According to PBE, trigonal Mg6SeTe5 in P-3m1 has a m_e* of 0.21 m0.

According to LDA, monoclinic Al4Se3S in Cm (cell parameters taken from Ga4Se3S) (remark: doubtful) has a m_e* of 0.37 m0.

According to PBE, MgLaScO4 in I4mm has a m_e* of 0.61 m0.

At the rSCAN level, rhombohedral lithium bismuth oxide LiBiO3 in R-3 shows a m_e* of 0.38 m0.